Q: What does DFT-r2SCAN give for a self-supporting film (orientation (111), thickness 4.97 nm) of NiSi₂ (nickel disilicide) in No. 225 (atomic layers: 48, termination: Si on Ni (both surfaces), as-cut outer layer spacing: 0.78 Å)?
A: The density of states at the Fermi level is 0.272 states/(eV atom).

Q: What does binary-encounter-Bethe (BEB) theory on Hartree-Fock orbitals with an ωB97M-V threshold give for gaseous TaCl5(AsH3) (name: (arsine)pentachlorotantalum) (remark: not checked against measurements; Hartree-Fock's electronic state may differ from DFT's)?
A: The total electron-impact ionization cross section at 100 eV is 22.3 Å², the total electron-impact ionization cross section at 200 eV is 17.3 Å², the total electron-impact ionization cross section at 500 eV is 9.92 Å² and the total electron-impact ionization cross section at 1000 eV is 5.95 Å².

Task: estimate the r2SCAN on r2SCAN+rVV10 geometries result for reacted F2 (split into F (on Si) and CH3F (with CH3 from the slab, with no bond to the surface)) on α-cristobalite SiO₂(101) with OSiMe3 and OH coverages of 2.4 and 2.4 nm⁻² (coverage 0.61 × 10¹⁴ cm⁻²) (remark: one of several forms of this termination; other products may be lower).
Answer: shift of the vacuum level by the adsorbate (relative to the adsorbate-free surface) 0.00 eV

Task: estimate the ωB97M-V/SMD//B3LYP-D4 result for the breaking of the Si-O bond in a cluster model of SiO₂, Si(OSiH₃)₂F-OSiH₃, on reaction with NH₃ in the aqueous phase (plus 3 explicit H2O, etchant conc. 1 M, proceeding associatively) (remark: this method missed its lab check).
Answer: Gibbs energy barrier at 25 °C (largest rise from the reactants or any minimum reached first) 78.5 kJ/mol, log10 of the Eyring rate per bond in s⁻¹ (25 °C, 1 mol/L of etchant) -1.0 and log10 of the second-order Eyring rate constant per bond in L mol⁻¹ s⁻¹ (25 °C, dilute limit) -1.0

Q: What does DFT-r2SCAN give for one additional N atom incorporated in an amorphous Ta₄N₅ matrix (single-cell value without ZPE, topmost saddle of the optimal percolation path, neighbors Ta (1.87 Å), Ta (1.93 Å), Ta (2.06 Å)) (remark: not checked against measurements; the glass itself settled at a site, which makes this unsure; a most stable site has a host atom moved to another place, and a lower one may have been missed; an unconverged hop may be higher; exchange with the host's own atoms wasn't searched, and may be easier; for H in metallic glasses such barriers are mostly above the measured ones; a learned potential made the glass)?
A: The activation energy of diffusion is 3.80 eV.

Task: estimate the r2SCAN + spin-orbit coupling + Boltzmann transport with a constant mean free path result for Y₆Pt₁₃Ga₄ in No. 229 (r2SCAN-optimized geometry) (remark: the same calculation in r2SCAN missed its lab check; the mean Hall coefficient's sign depends on the scattering that is assumed).
Answer: apparent carrier density from the size of the mean Hall coefficient at 295 K 3.46 ×10²² cm⁻³ and Hall mobility at 295 K per nm of mean free path 0.511 cm²/(V s)

Q: What does CCSD(T)//PBE0-D3(BJ) give for the gas-phase reaction AlEt3 + HF → AlEt2F + C2H6?
A: The reaction enthalpy at 298 K is -205.1 kJ/mol.

Q: What does DFT-PBEsol give for substitutional H on the As site (H_As) in B3 aluminum arsenide (neutral, H relaxed off-center, resembling a vacancy-interstitial pair)?
A: The distance from H to Al (the 2 nearest Al among the neighbors of H and of its starting site) is 1.84 Å, the stretching force constant between H and Al (the 2 nearest Al among the neighbors of H and of its starting site) is 1.6 eV/Å², the distance from H to Al (the 3rd to 4th nearest Al among the neighbors of H and of its starting site) is 3.19 Å, the stretching force constant between H and Al (the 3rd to 4th nearest Al among the neighbors of H and of its starting site) is 0.1 eV/Å², the distance from H to As (the 4 nearest As among the neighbors of H and of its starting site) is 3.25 Å and the stretching force constant between H and As (the 4 nearest As among the neighbors of H and of its starting site) is 0.7 eV/Å².

Q: What does harmonic transition-state theory on r2SCAN+rVV10//rev-vdW-DF2 give for CH₃NHCCH₂(a) → CH₂CNHCH₂(a) + H(a) on the Co(0001) facet (remark: the same calculation in rev-vdW-DF2 missed its lab check on barriers)?
A: The log10 of the forward rate constant in s⁻¹ (200 °C) is 3.1, the log10 of the forward rate constant in s⁻¹ (300 °C) is 4.8, the log10 of the forward rate constant in s⁻¹ (400 °C) is 6.0 and the log10 of the backward rate constant in s⁻¹ (300 °C, per site at unit coverages) is 4.2.

Q: What does r2SCAN+rVV10//rev-vdW-DF2 give for CH₂NH adsorbed on the (110) facet of Mo₃Si with Si as the terminating layer (remark: the same calculation in rev-vdW-DF2 missed its lab check on binding energies)?
A: The harmonic free energy of adsorption at 10 Pa (200 °C) is -0.41 eV, the harmonic free energy of adsorption at 10 Pa (300 °C) is -0.14 eV and the harmonic free energy of adsorption at 10 Pa (400 °C) is 0.13 eV.

Task: estimate the r2SCAN ΔSCF result for an O atom (of a hydroxyl; neighbours Zn at 1.99 Å (which has 4 O), In at 2.17 Å (6 O), In at 2.45 Å (6 O); H at 1.006 Å; 1.01 Å from the defect) at interstitial H (charge -1; as a hydroxyl; nearest metals Ga at 2.5 Å, Zn at 2.6 Å, Zn at 2.7 Å, In at 2.7 Å and Zn at 2.8 Å) in amorphous InGaZnO4 (cooled at 270 K/ps) (remark: a learned potential made the glass; it may ionize in a larger cell; metals trap two of the electrons, and in HSE06 such forms are almost never as stable as charge +1; includes a lasting rearrangement of the glass; without the cell's charged background, about 0.2 eV higher per unit of positive charge).
Answer: core-level O 1s binding-energy shift (relative to its element's mean in the defect-free film) 0.41 eV

Q: What does r2SCAN+rVV10 give for SrTiO₃ (perovskite) ((110) film clamped to the lattice of CaRuO3, space group Imm2) (remark: not checked against measurements)?
A: The theoretical band gap is 2.39 eV.

Q: What does r2SCAN-D4/SMD//B3LYP-D4 give for the reaction of Si(OH)₃-NH₂ (SiN cluster model) with liquid water to break the Si-N bond (associative mechanism, in pure water, 6 extra water molecules treated explicitly) (remark: this method missed its lab check)?
A: The Gibbs energy of the product complex relative to the separated reactants (25 °C) is -50.1 kJ/mol.

Q: What does DFT-r2SCAN give for a freestanding nanowire (growth direction [111], diameter 1.97 nm) of Nb (niobium metal) in No. 229 (48-atom repeat unit) (remark: this method missed its lab check on elements' work functions)?
A: The work function is 4.27 eV.

Task: estimate the B3LYP-D4/C-PCM result for the second transition state in the aqueous cleavage of the Ga-O bond of [Ga(OH)3-OSi(OH)3]⁻ (a cluster model of a silicate of Ga) by HF with H3O⁺ (3 further explicit waters, etchant at 1 mol/L, its parts already together, a path on which the metal first binds the new group; at this point: H transfer).
Answer: Ga-O distance (bond to the leaving group) 1.988 Å and magnitude of the imaginary frequency 593 cm-1

Task: estimate the r2SCAN+rVV10//rev-vdW-DF2 result for surface decomposition of SiClF₃* to SiF₃* + Cl* on the Si termination of NbSi₂(101̄2) (remark: not checked against measurements).
Answer: reaction energy (each species adsorbed separately) -0.93 eV

Q: What does LAK on r2SCAN geometries give for an O atom (bonded to 2 In and 3 Zn; to 2 In and 2 Zn without the defect; 3.15 Å from the defect) at interstitial H (charge -1; as a hydroxyl; nearest metals Zn at 2.3 Å, In at 2.5 Å, In at 2.6 Å, In at 2.8 Å and In at 2.8 Å) in amorphous indium-zinc oxide (1:1 In:Zn) (remark: such values missed their lab check; a learned potential made the glass; metals trap two of the electrons, and in HSE06 such forms are almost never as stable as charge +1; includes a lasting rearrangement of the glass)?
A: The quadrupole coupling C_Q of ¹⁷O is -2.46 MHz.

Q: What does LAK on r2SCAN geometries give for a Ga atom (bonded to 5 O; 3.91 Å from the defect) at an O vacancy holding one H (charge +1; as H on metal; the missing O was bonded to 4 In; nearest metals In at 2.0 Å, In at 2.3 Å, In at 2.5 Å, In at 2.7 Å and In at 3.6 Å) in amorphous In-Ga-Zn oxide (In:Ga:Zn = 2:1:1) (remark: such values missed their lab check; a learned potential made the glass)?
A: The quadrupole coupling C_Q of ⁷¹Ga is 9.8 MHz.

Task: estimate the DLPNO-CCSD(T)/CBS//B3LYP-D4 plus ωB97M-V/SMD solvation result for the aqueous-phase oxidation of Ga(OH)₂(H₂O)-AsH₂ (a model cluster for GaAs) with H₂O₂ at the Ga-As bond (1 mol L⁻¹ etchant, stepwise oxidation mechanism, no extra explicit waters) (remark: this method missed its lab check; the change with temperature is unreliable; B3LYP-D4 and ωB97M-V disagree, so the saddle may be misplaced; the metal has fewer neighbors than in many solids, so may react far more easily than its film; the metal may hold too few waters; ωB97M-V's barriers on metals are below measured ones).
Answer: log10 of the Eyring rate per bond in s⁻¹ (80 °C, 1 mol/L of etchant) -6.4

Task: estimate the DFT-PBEsol result for Al-doped rutile TiO₂ with 2 Al replacing Ti and 1 O vacancy per 8 formula units (film orientation: (110), biaxial strain: -2%, space group: Cm, configuration: lowest in energy found, axes: ideal rutile with a ≤ b, conditions: single domain, 0 K, fixed strain) (remark: the same calculation in r2SCAN+rVV10 missed its lab check; r2SCAN+rVV10 missed a lab check of how strain shifts anatase's soft mode; undoped rutile TiO2 comes out much too soft).
Answer: polarization induced by 1 MV/cm (normal to the film, in the softer sense) 1.95 μC/cm² and energy density stored at 1 MV/cm (normal to the film, in the softer sense) 0.98 J/cm³

Task: estimate the ωB97M-V/SMD//B3LYP-D4 with no outer waters result for the aqueous equilibrium [Hf(OH)2(H2O)6]²⁺ + NH2OH ⇌ [Hf(NH2O)(OH)(H2O)5]²⁺ + 2 H2O (ligand, in any protonation state: hydroxylamine) (remark: not checked against measurements, and ωB97M-V/SMD's mean absolute error on binding constants is 8.1 log units).
Answer: log10 of the equilibrium constant at 25 °C 6.1 and standard Gibbs energy of reaction at 25 °C -34.8 kJ/mol

Task: estimate the DFT-PBEsol result for Al- and Ta-codoped o-ZrO₂ (Pca2₁), Al at 12.5% and Ta at 12.5% of the cation sublattice (fully relaxed, single Zr₂₄Al₄Ta₄O₆₄ SQS) (remark: not checked against measurements).
Answer: mean optical permittivity 5.35

Q: What does DFT-PBEsol give for silicon substituted for nickel at the coincidence-site-lattice (CSL) interface of NiAl(110) and Ru(0001) (area per solute 0.93 nm², surface cell ratio 8:15, relative rotation 30°, residual Ru strain -0.2% / -2.2%) (remark: the same calculation in r2SCAN missed its lab check; an idealized interface, with no sites tried inside the Ru; the conductor would break within itself first)?
A: The Rice-Wang change in the work of separation per solute atom (negative if embrittling) (solute on the NiAl fracture surface) is 0.58 eV.

Task: estimate the RPBE//r2SCAN+rVV10 result for the etch step *Ru + *Cl → RuCl(g) (the Ru is an adatom, and takes Cl from the terrace) on Ru(0001) with 1.0×10¹⁴ cm⁻² Cl adsorbed on the terrace (1.01 nm^2 surface supercell) (remark: not checked against measurements; a structure isn't fully relaxed; its electronic state is in doubt).
Answer: reverse barrier (from the adsorbed products) 0.14 eV